Simulation summary

| crystal | space group | case | theory | remark | result |
|---|---|---|---|---|---|
| Ti2Ge | P4/nmm | (001) facet, 14.2 Å film | r2SCAN | - | mean density of states in a window of roughly ±0.2 eV centred on EF 0.737 states/eV per atom |
| Mo2CoNi | I4/mmm | (100) surface, 5.5 Å film | LDA | doubtful: it includes the strain energy of another functional's geometry | E_surf 3.26 J m-2 |
| La2Ir3NiP4 | P-4m2 | neutral P-on-Ni antisite, 40-atom cell, from the pure elements | r2SCAN+rVV10 | doubtful: it includes the strain energy of another functional's geometry | formation enthalpy 0.28 eV |
| Al9MoWTi | Fmm2 | - | PBEsol | - | mean density of states in a window of roughly ±0.4 eV centred on EF 0.378 states/eV per atom |
| Co2RhNb | P4/mmm | Cu_Rh defect, 1 in 8 | r2SCAN | - | substitutional energy 0.95 eV |
| In2AgPSe2 | I-4m2 | (100) facet, 4.2 Å film | MS1 | doubtful: it includes the strain energy of another functional's geometry | E_surf 0.35 J m-2 |
| PdRbCsSe2 | C2/m | - | HSEsol | - | hole conductivity effective mass (directional harmonic mean) 0.864 mₑ; G_Hill 12.97 GPa; VRH-averaged elastic modulus E 34.11 GPa; highest Γ-point phonon frequency of the simulation cell 248.2 cm-1; formation energy referenced to the Immm phases of Rb2PdSe2 and Cs2PdSe2 5.740 meV per atom; Hill-averaged Poisson ratio 0.315 |
| SnCd7S2Se6 | Cm | neutral V_Cd defect (site 6 of 7), 32-atom cell, from the pure elements | PET-OMat-S (machine-learned potential) | - | formation enthalpy 1.24 eV |
| Nb2TiHfSc4Ge4 | I-42m | - | PBEsol | - | mean density of states in a window of roughly ±0.4 eV centred on EF 0.771 states/eV per atom; formation energy referenced to the P-4m2 phases of Sc2TiNbGe2 and Sc2HfNbGe2 4.744 meV per atom |
| ScSe2 | C2/m | (001) facet, 20.9 Å film | HSE06 | - | calculated lowest direct bandgap 1.894 eV |
| MoCo3Si5 | I-4m2 | - | HSE06 | - | mean density of states in a window of roughly ±0.4 eV centred on EF 0.216 states/eV per atom |
| WNb2Hf2C5 | R3m | Ge_C defect (next to 6 Hf), 1 in 20 | LDA | - | mean density of states in a window of roughly ±0.4 eV centred on EF 0.295 states/eV per atom |
| SrAgZnSi2 | I-4m2 | (100) surface, 6.4 Å film | HSE06 | - | calculated energy band gap 0.00 eV |
| Hf2CN4 | P-3m1 | (10-11) facet, 11.3 Å film | HISS+SOC | - | calculated lowest direct bandgap 4.497 eV |
| SnGaAu4Sb2 | I4/mmm | neutral Sb_Au defect (next to 1 Ga, 4 Sb and 1 Sn), 32-atom cell | SCAN+rVV10 | - | mean density of states in a window of roughly ±0.4 eV centred on EF 0.403 states/eV per atom |
| ZnRhY | P-62m | (10-10) facet, 12.2 Å film | r2SCAN+rVV10 | - | calculated energy band gap 0.00 eV |
| wurtzite-stannite Cu2ZnGeS4 | Pmn21 | Co substituting for Cu, 25% Co | HSE06 | - | lattice parameter a 7.448 Å; lattice parameter b 6.552 Å; cell length c 6.218 Å; mean distance between the dopant and its 4 nearest neighbours 2.320 Å; atomic volume change ΔΩ/Ω0 0.138 % |
| Pt4NiCo3Se16 | P1 | - | HSE06 | doubtful: it includes the strain energy of another functional's geometry | formation energy referenced to the P1 phases of CoPtSe4 and NiPtSe4 -10.09 meV per atom |
| ScAuCuGa | F-43m | (110) surface, 11.2 Å film | r2SCAN+SOC | - | vacuum work function 4.08 eV |
| 2H-WSe2 | - | Lu_W defect, 1 in 8 | r2SCAN-L | doubtful | total spin moment per cell 0.187 μB; maximum spin magnetic moment on a single atom 0.036 μB |
| AgPdRb2F6 | I4/mmm | - | SG4 | - | mean density of states in a window of roughly ±0.4 eV centred on EF 0.282 states/eV per atom |
| CsSbF4 | C2 | O_F defect (1-fold site), 1 in 16 | SCAN+rVV10 | - | total spin moment per cell 1 μB; maximum spin magnetic moment on a single atom 0.272 μB |
| Al3InP3As | Pmm2 | neutral P_As defect, 64-atom cell, from the pure elements | optB88-vdW | doubtful: it includes the strain energy of another functional's geometry | formation enthalpy -0.34 eV |
| CoV5 | Cmmm | neutral C_i defect, 36-atom cell, Co-rich | WC | doubtful: it includes the strain energy of another functional's geometry | formation enthalpy -0.76 eV |